DFT results

Bi1 La1 O6 Pb1 (P312, No. 149) by r2SCAN+rVV10 → mean atomic volume 15.5 Å³/atom
Ac4 P1 Rh3 (Pm-3m, No. 221) by r2SCAN+rVV10 → total magnetic moment per atom 0.00 Bohr magnetons per atom
Ru2 Sb1 Zr1(100) (I4/mmm, No. 139) by r2SCAN → vacuum work function 3.91 eV
BP, doped with 10^19.7 cm⁻³ Be, grown at 1100 °C with anion share 0.29 by VASP (PBEsol) → log10 hole carrier concentration (cm-3) 19.70, acceptor depth 0.0710 eV, decimal logarithm of the solubility in atoms per cubic centimetre 19.77, solute supersaturation Δμ -0.0372 eV
Mo1 O8 V2 (Pmmn, No. 59) by r2SCAN+rVV10 → formation energy -2.32 eV per atom
Au5Sn (R32), (01-12) surface by PBE → vacuum work function 4.91 eV
cesium tetrabromopalladate (P4_2/mnm, No. 136) by HSE06 → calculated smallest direct gap 2.68 eV
Be1 Br3 Cu1 (C222, No. 21) by HSE06 → calculated band gap Eg 3.97 eV